We ran DFT (PBEsol) on the (11-20) surface of LiPt (P-6m2) (4.1 Å film) (remark: doubtful: it includes the strain energy of another functional's geometry) and found that its surface energy is 1.8 J/m2.

We ran DFT (r2SCAN) on the (100) surface of Pd2GaSb (Pmn21) (5.6 Å film) (remark: doubtful: it includes the strain energy of another functional's geometry) and found that its surface energy is 1.1 J/m2.

We ran WC on the (100) surface of tetragonal LiAg3 (I4/mmm, no. 139) (slab thickness = 6.0 Å) (remark: doubtful: it includes the strain energy of another functional's geometry) and found that its surface energy is 1.0 J/m2.

We ran DFT (PBE) on the (110) surface of tetragonal LaB5P (P4mm, no. 99) (slab thickness = 8.9 Å) and found that its surface energy is 1.9 J/m2.

We ran DFT (PBEsol) on the (001) surface of marcasite FeTe2 (Pnnm, no. 58) (slab thickness = 3.9 Å) (remark: doubtful: it includes the strain energy of another functional's geometry) and found that its surface energy is 0.9 J/m2.

We ran SevenNet-0 (machine-learned potential) on the (010) surface of orthorhombic SrCaPt2Cd (Imm2, no. 44) (slab thickness = 5.8 Å) and found that its surface energy is 0.7 J/m2.

When the (100) surface of löllingite (FeAs2) (slab thickness = 7.9 Å) is calculated with DFT (PBEsol), the surface energy is 2.4 J/m2.

When the (010) surface of monoclinic TiHf2NbC4 (C2/m, no. 12) (slab thickness = 6.4 Å) is calculated with PET-MAD-S 1.6 (machine-learned potential), the surface energy is 3.6 J/m2.

We ran MEAM (force field) on the (001) surface of orthorhombic NiAl2 (Immm, no. 71) (slab thickness = 12.0 Å) and found that its surface energy is 1.1 J/m2.

When the (100) surface of tetragonal Ti4O5 (I4/m, no. 87) (slab thickness = 13.3 Å) is calculated with r2SCAN+D3(BJ)-ATM, the surface energy is 1.7 J/m2.

When the (11-20) surface of rhombohedral Al2PAs (R3m, no. 160) (slab thickness = 7.9 Å) is calculated with DFT (r2SCAN) (remark: doubtful: it includes the strain energy of another functional's geometry), the surface energy is 0.9 J/m2.

We ran DFT (PBE) on the (110) surface of cubic PbGe (F-43m, no. 216) (slab thickness = 4.6 Å) and found that its surface energy is 0.4 J/m2.

We ran DFT (PBEsol) on the (010) surface of Sr2HfZrN4 (C2/m) (8.3 Å film) and found that its surface energy is 1.7 J/m2.

We ran DFT (PBEsol) on the (110) surface of B2 NiAl (slab thickness = 6.1 Å) and found that its surface energy is 1.8 J/m2.

When the (100) surface of tetragonal Zr2Ga (I4/mcm, no. 140) (slab thickness = 9.9 Å) is calculated with PET-MAD-S 1.6 (machine-learned potential), the surface energy is 2.2 J/m2.

We ran MACE-MPA-0 (machine-learned potential) on the (100) surface of AgCuNiSn (Pmn21) (8.9 Å film) and found that its surface energy is 0.8 J/m2.